Simulation summary

| crystal | space group | system | method | result |
|---|---|---|---|---|
| Sc5Al3N8 | C2/m | neutral Sc vacancy (site 2 of 3), 32-atom cell, from the pure elements | PET-OMat-S (machine-learned potential) | formation energy 8.3 eV |
| ordered Ge0.5Sn0.5C | R3m | (11-20) slab, film 3.4 angstroms in thickness | DFT-PBE | surface energy γ 0.7 J/m² |
| TiWGe2Si2 | F222 | (110) slab, film 8.2 angstroms in thickness | DFT (LDA) | vacuum work function 4.3 eV |
| Mg2SnS3 | Immm | (010) surface, 8.2 Å film | SevenNet-l3i5 (machine-learned potential) | surface energy γ 0.2 J/m² |
| ZnTiO3 | Pna2_1 | - | DFT-r2SCAN | elastic Debye temperature θD 605.3 K |
| MoGeSi | I4mm | (100) surface, 4.9 Å film | DFT-PBEsol | vacuum work function 4.8 eV |
| LaNiSi2 | Cmcm | (001) slab, film 8.2 angstroms in thickness | MACE-MPA-0 (machine-learned potential) | surface energy γ 1.2 J/m² |
| Cd2MgS3 | P3m1 | (11-20) surface, 6.1 Å film | HSE06@PBE | calculated band-gap energy 3.1 eV |